According to r²SCAN, KGa(CN2)2 (space group I4/mcm) has a formation energy of -0.3 eV/atom.

At the derived from AMSET without the carriers' screening of phonons (r²SCAN's bands fitted to HSE06's, with spin-orbit coupling), and from the phonons' Boltzmann equation (r²SCAN+rVV10) level, AgAuGaAlTe4 (space group I-4) (temperature: 600, bands: hse06, carriers: holes, doping: 19) shows a peak figure of merit with holes at 600 K for the lattice scaled from 300 K of 1.31.

According to r²SCAN, MgNb2O4 (space group Pnnm) has a volume of 11 Å³/atom.

According to r²SCAN, the (100) face of orthorhombic perovskite PbZrO3 (space group Pbam) has a surface energy of 1.1 J/m2.

At the r²SCAN level, Ba3Pd2Cu2 (space group R-3m) (spin-orbit: if heavy) shows a resistivity at 300 K of a square wire 8 nm wide in r2SCAN, with any correction for spin-orbit coupling of 37.6 μΩ cm.

At the Boltzmann equation in r²SCAN, with Cs's mass set to 265.8 level, CsVN2 (space group Fd-3m) (temperature: 300, mass of: Cs, mass: 265.8) shows a share of the lattice thermal conductivity that is tunnelling between modes at 300 K by the Boltzmann equation in r2SCAN, with one element's mass changed of 13.09 %, a share of the heat-carrying phonons' scattering that is by four-phonon collisions at 300 K by the Boltzmann equation in r2SCAN, with one element's mass changed of 14.4 %, a free path beyond which half of the heat is carried at 300 K by the Boltzmann equation in r2SCAN, with one element's mass changed of 6.1 nm, a lattice thermal conductivity along a at 300 K by the Boltzmann equation in r2SCAN, with one element's mass changed of 8.29 W/(m K), a lattice thermal conductivity along b at 300 K by the Boltzmann equation in r2SCAN, with one element's mass changed of 8.29 W/(m K) and a lattice thermal conductivity along c at 300 K by the Boltzmann equation in r2SCAN, with one element's mass changed of 8.29 W/(m K).

According to r²SCAN+rVV10, the (100) surface of Sr4Sb2Se (space group I-42d) (remark: may be polar) has a surface energy of 0.9 J/m2.

According to HSE, K4Sr12Sn7Bi12 (space group P-43n) has a calculated band gap of 0.8 eV.

According to r²SCAN, Cu2BeSiSe4 (space group Pmn21) has a shear modulus of 37 GPa and a Young's modulus of 95 GPa.

At the r²SCAN level, Pd5Te4 (space group Pmm2) shows a spin polarisation of the current, negative for the minority spin of 0.00 %, a lowest plasma frequency of any direction of 2.77 eV, a highest plasma frequency of any direction of 3.65 eV, a resistivity times mean free path of 17.1 10⁻¹⁶ Ω m², a resistivity times mean free path, along the best axis of 13.4 10⁻¹⁶ Ω m² and a resistivity times mean free path, along the worst axis of 20.8 10⁻¹⁶ Ω m².

According to r²SCAN, SrHfV2O8 (space group P-1) has a shear modulus of 49 GPa and a Young's modulus of 128 GPa.

At the r²SCAN+U, with HSE06's ε∞ level, FeNbO4 (space group P21212) shows a highest vibration at Γ, with the longitudinal shift of 825 cm⁻¹.

According to r²SCAN+rVV10, ZrNb5In2 (space group P-4m2) has a bulk modulus of 149 GPa.

According to r²SCAN, the (102) face of LaNdRhIrO6 (space group P21) has a surface energy of 1.7 J/m2.

At the GGA-PBEsol level, LiNi2Al4 (space group R-3m) shows a formation energy of -0.5 eV/atom.

At the r²SCAN level, NbFeRuAl (space group P4/nmm) shows a volume of 14 Å³/atom.

According to r²SCAN, Tb6IrSe5 (space group C2/m) has a volume of 25 Å³/atom.

At the HSE level, Sr2AgInAsPH2 (space group Pmna) shows a calculated band gap of 1.8 eV.

According to r²SCAN, VTcN (space group P4/nmm) has a largest atomic moment of 0.66 μB, a magnetisation of 0.00 T, a size of the spin polarisation at Fermi level of 0.00 % and a lead of parallel spins over the best other order of -14 meV per magnetic atom.

According to r²SCAN, harmonic, Ag2BeSiO4 (space group P1) (element: Ag) has a root-mean-square displacement of Ag along one axis at 298 K by r2SCAN of 0.115 Å.

At the r²SCAN level, Pd5CuHg3 (space group Cmmm) shows a formation energy of -0.2 eV/atom.

According to HSE06+D3, Rb2CaSn (space group P63/mmc) has a density of 3.27 g/cm³ and an energy above competing phases of 131 meV/atom.

At the r²SCAN level, FeNi2 (space group Immm) shows a density of 8.78 g/cm³, an energy above competing phases of 37 meV/atom, a cohesive energy of 4.73 eV/atom and a states at Fermi level of 0.63 per eV per atom. Experiment gives FeNi2 (awaruite, Pm-3m) a density of 8.1 g/cm³ (natural mineral, specific gravity, minor Co, S and SiO2).

At the r²SCAN+U level, Ag2CuCo3O6 (space group P-3m1) shows a bulk modulus of 192 GPa.

At the r²SCAN+rVV10 level, CaBeI4 (space group Pnma) shows a density of 4.16 g/cm³ and a cohesive energy of 3.16 eV/atom.

According to AMSET without the carriers' screening of phonons (r²SCAN's bands fitted to HSE06's, with spin-orbit coupling), HgCdAs2P2 (space group P41) (temperature: 600, bands: hse06, carriers: electrons, doping: 19) has a Seebeck coefficient with 10¹⁹ electrons per cm³ at 600 K by AMSET of -182 μV/K, a peak power factor with electrons at 600 K by AMSET of 10.0 μW/(cm K²), a peak power factor with electrons at 600 K by AMSET along the best axis of 13.4 μW/(cm K²), a ratio of the best axis's peak power factor with electrons at 600 K by AMSET to the worst axis's at that doping of 2.1 and a peak figure of merit with electrons at 600 K for an assumed lattice of 0.35.

According to r²SCAN, the (331) face of half-Heusler MnIrSb (space group F-43m) has a surface energy of 1.3 J/m2.

At the r²SCAN, with independent particles level, pyrite-type NiP2 shows a film's extinction coefficient k at 193 nm of 2.08, a film's refractive index n at 193 nm of 1.29 and a thickness for an optical density of 3 at 193 nm of 53 nm.

According to HSE, Bi2Th2O6Se (space group Pnnm) has a magnetic moment of 0.0 μB/atom.

At the r²SCAN level, TiMo2C2 (space group R-3m) shows a logarithmic mean energy of the phonons that couple in r2SCAN of 26.9 meV, a London penetration depth without defects in r2SCAN of 44 nm, a coherence length without defects in r2SCAN of 29 nm, a spread of the superconducting gap over the Fermi surface in r2SCAN of 36 %, a product of λ and the phonons' mean square energy in r2SCAN of 1397 meV² and a thermodynamic critical field at 0 K of 195 mT.

At the Boltzmann equation in PET-MAD, on a structure that the potential relaxed and DFT didn't level, Tl2CuAsO4 (space group P21/c) (temperature: 300) shows a mean width of the phonons, as a share of their frequency, at 300 K by the Boltzmann equation in a learned potential of 10.46 %.

According to HSE, ZnSi6C6 (space group P-3m1) (spin polarization neglected) has a calculated band gap of 0.5 eV.